- Sn2W2S4Te3Se (P3m1, No. 156): rVV10 (remark: doubtful: the cell and its end members may not have kept one structure) energy of mixing from SnWS2Se2 and SnWS2Te2 in the P3m1 structure 28.84 meV/atom
- SnWS2TeSe (P3m1, No. 156): PBEsol (remark: doubtful: it includes the strain energy of another functional's geometry) energy of mixing from SnWS2Se2 and SnWS2Te2 in the P3m1 structure 39.40 meV/atom